formula & space group & functional & remark & p type limit above valence band [eV] & n type limit below conduction band [eV] \\
\hline
full-Heusler Fe$_{2}$TiSi & - & r2SCAN with HSE06 band edges & - & -0.18 & 0.77 \\
MoTe2 & P-6m2 & r2SCAN+rVV10 with HSE06 band edges & only lower bounds & -1.40 & -0.39 \\
wurtzite SiC & - & r2SCAN with HSE06 band edges & - & -0.79 & -1.14 \\
orthorhombic BaY$_{2}$Te$_{4}$ & No. 62 & r2SCAN+rVV10 with HSE06 band edges & - & -0.60 & -0.86 \\
rhombohedral Ag$_{2}$Cd$_{3}$P$_{10}$ & No. 160 & r2SCAN with HSE06 band edges & - & 0.50 & 0.44 \\
monoclinic Li$_{3}$Zn$_{2}$SbO$_{6}$ & No. 12 & r2SCAN with HSE06 band edges & - & 1.37 & 1.73 \\
tetragonal Zn$_{2}$OS & No. 122 & r2SCAN with HSE06 band edges & - & 0.34 & -0.87 \\
delafossite AgScO$_{2}$ & - & r2SCAN with HSE06 band edges & only lower bounds & -0.57 & 1.15 \\
Zn3BeTe4 & P-43m & r2SCAN+rVV10 with HSE06 band edges & - & -0.69 & 1.06 \\
CaSnO3 & Pnma & r2SCAN with HSE06 band edges & - & 1.41 & -0.36 \\
Ba2Zr7O16 & R-3 & r2SCAN with HSE06 band edges & - & 1.72 & 0.50 \\
triclinic SrSi$_{7}$P$_{10}$ & No. 1 & r2SCAN with HSE06 band edges & - & 0.40 & -0.51 \\
r-BS & No. 166 & r2SCAN+rVV10 with HSE06 band edges & - & -2.09 & 0.17 \\
RbBaScSi3O9 & P21/c & r2SCAN with HSE06 band edges & only lower bounds & 1.46 & 1.71 \\
tetragonal Zr$_{3}$GeO$_{8}$ & No. 121 & r2SCAN with HSE06 band edges & - & 1.55 & 1.30 \\
tetragonal AgZn$_{2}$GaO$_{4}$ & No. 121 & r2SCAN with HSE06 band edges & - & 1.28 & -0.23 \\